First-principles data

Crystal	Symmetry	System	Theory	Remark	Formation energy [eV per atom]	experiment
Au₂Ni	Cmmm, #65	Amm2 ordering	MACE-MPA-0 (machine-learned potential)	-	0.11	-
RuRb₂I₆	Fm3̄m, #225	-	r²SCAN	-	-0.99	-
silicon(IV) oxide	C2/m, #12	-	MACE-MPA-0 (machine-learned potential)	-	-2.75	SiO2 (amorphous, vitreous): formation enthalpy -903.49 kJ/mol (298 K)
SrCaAg2O4	C2/m	-	GGA-PBEsol	-	-1.59	-
Hf2Ir2Co2ZnIn	P-4m2	-	GGA-PBEsol	-	-0.50	-
SnPt₆Ta	P4/mmm, #123	-	r²SCAN	-	-0.55	-
SiSb₄S₇	P3̄m1, #164	-	r²SCAN+rVV10	-	-0.24	-
Ag2ZnBr2I2	P1	-	LDA	-	-0.68	-
Ge3Si4C5	P3m1	-	PET-OMat-S (machine-learned potential)	-	0.62	-
Sn₂SrTe₃	Immm, #71	-	r²SCAN	-	-0.82	-
ScCoBC	Pmc21	-	GGA-PBEsol	-	-0.39	-
D022 VPd3	I4/mmm	-	GGA-PBEsol	-	-0.27	-
ordered W₀.₅Mo₀.₅Se₀.₂₅Te₁.₇₅	P3m1, #156	-	LDA	doubtful: it includes the strain energy of another functional's geometry	-0.18	-
CuSc₂Ge₃	P6̄m2, #187	-	r²SCAN+D3(BJ)-ATM	-	-0.50	-
SnAl₅Ag₁₂	P6̄2m, #189	-	GAM	-	0.05	-
LaPtPb2Si	I4mm	-	GGA-PBEsol	-	-0.47	-
AuZr₄	C2/m, #12	-	r²SCAN	-	-0.23	-
SnInAg₆	P6̄m2, #187	-	LAK	doubtful: it includes the strain energy of another functional's geometry	0.09	-
Al₆Mn₂LuLa	Fm3̄m, #225	-	mBEEF	-	-0.16	-
Sr2TaNbN2O4	P4cc	-	HSE	-	-2.46	-
SnBi₄Te₄	C2/m, #12	-	MS-B86bl	doubtful: it includes the strain energy of another functional's geometry	-0.12	-
ordered PbSnS₀.₅Se₁.₅	P4mm, #99	-	BEEF-vdW	-	-0.53	-
Ca₃Sr₃As₄P₂	P6̄2m, #189	-	MS-B86bl	-	-1.11	-
BiBaSeS	R3m, #160	-	TPSS	doubtful: it includes the strain energy of another functional's geometry	-1.10	-
GaBa₂Se	Cmcm, #63	-	LDA	doubtful: it includes the strain energy of another functional's geometry	-1.28	-
In₂Ag₄Au₃	C2/m, #12	-	r²SCAN	-	-0.13	-
ordered Sc₂Te₀.₅Se₂.₅	C2, #5	-	GAM	-	-1.10	-
AlPTe₂Se₂	P1, #1	-	MACE-MPA-0 (machine-learned potential)	-	-0.23	-
Rh6SnPb	Cm	-	HSE	doubtful: it includes the strain energy of another functional's geometry	-0.26	-
SnAuZr	Pnma, #62	-	GGA-PBEsol	-	-0.53	-
BiInPd₃Ni	P3m1, #156	-	r²SCAN	-	-0.19	-
ordered K₀.₅Na₀.₅NbS₃	Pmm2, #25	-	GGA-PBEsol	-	-0.94	-